formula, space group, method, net magnetic moment μ [Bohr magnetons per atom]
Bi₂₄V₂O₄₁, P222, DFT (PBEsol), 0.00